First-principles data

compound & space group & case & theory & remark & γ$_{surf}$ [J/m²] \\
\hline
Rb$_{3}$LaF$_{6}$ (rubidium lanthanum fluoride) & P2$_{1}$/c, #14 & (110) face & DFT-r2SCAN & - & 0.3 \\
AlBrF4 & P21/c & (110) surface & DFT-r2SCAN & - & 0.4 \\
W$_{2}$O$_{3}$ (tungsten oxide) & R$\bar{3}$c, #167 & (01$\bar{1}$2) face & DFT-r2SCAN & - & 2.1 \\
ordered K$_{0.5}$Na$_{0.5}$TcO$_{3}$(211) slab & Fm$\bar{3}$m, #225 & - & DFT-r2SCAN & - & 0.9 \\
LaMnSiO$_{5}$(100) slab & C2/c, #15 & - & DFT-r2SCAN & - & 0.5 \\
Ni2CrS4 & Imma & (001) surface & DFT-r2SCAN & - & 0.7 \\
zinc blende MnTe(331) slab & - & - & r2SCAN+rVV10 & may be polar & 0.6 \\
K$_{4}$CdAsP(10$\bar{1}$1) slab & R3m, #160 & - & DFT-r2SCAN & - & 0.2 \\
Mn$_{3}$FeTe$_{6}$ (manganese iron telluride) & P$\bar{3}$1c, #163 & (11$\bar{2}$2) face & DFT-r2SCAN & perhaps lowered by a distortion & 0.3 \\
Fe-Ga-Al compound FeGa$_{2}$Al$_{6}$ & P$\bar{6}$2m, #189 & (10$\bar{1}$1) face & DFT-r2SCAN & - & 1.1 \\
Ni$_{12}$Ga$_{7}$GeAs$_{4}$(001) slab & Pm, #6 & spin-paired calculation & DFT-r2SCAN & - & 1.4 \\
HfSb & P213 & (110) surface & DFT-r2SCAN & - & 1.2 \\
Co$_{3}$Si (cobalt silicide) & Fm$\bar{3}$m, #225 & (111) face & DFT-r2SCAN & - & 2.5 \\
GdFeO3-type BaZrS$_{3}$(001) slab & - & - & r2SCAN+rVV10 & - & 0.8 \\
Ti4ON4 & I4/m & (130) surface & DFT-r2SCAN & - & 1.3 \\
YbSc$_{2}$S$_{4}$ (ytterbium scandium sulfide) & Pnma, #62 & (102) face & DFT-r2SCAN & - & 0.8 \\